Calculated properties

At the level of a mean-field microkinetic model on optB88-vdW//rev-vdW-DF2 (worse than guessing on published processes), Ir thermal ALD on Ir(211) with CpIr(cod) as precursor and O$_2$ as co-reactant (doses: 10 Pa for 2 s then 100 Pa for 10 s, with 5 s purges, cod: 1,5-cyclooctadiene) (remark: this model missed its lab check; every site acts as a step edge in the model; the precursor already loosens a ligand as it lands; the model has no sink for the precursor's carbon, so any that stays limits growth; crowding rests on a rough rule; self-limited growth, with solid IrO2 favoured) shows a net growth per cycle (GPC) of Ir at 200 °C of 0.23 atoms/nm².

According to a mean-field microkinetic model on rev-vdW-DF2 (worse than guessing on published processes), thermal ALD of IrSi on Si-terminated IrSi(011) (b < a < c) using Ir(acac)(CO)$_2$ followed by Si$_2$H$_6$ (doses: 10 Pa for 2 s then 100 Pa for 10 s, with 5 s purges, acac: acetylacetonate) (remark: this model missed its lab check; growth from the precursor alone may be false; the precursor already loosens a ligand as it lands; the model has no sink for the precursor's carbon, so any that stays limits growth; saturation is unsure, as dense layers rebuild the surface; no growth of IrSi, with solid SiO2 favoured; that may be false, as this functional puts deposition too far uphill) has a net growth per cycle (GPC) of Ir at 200 °C of 0.050 atoms/nm² and a net growth per cycle (GPC) of Si at 200 °C of 0.083 atoms/nm².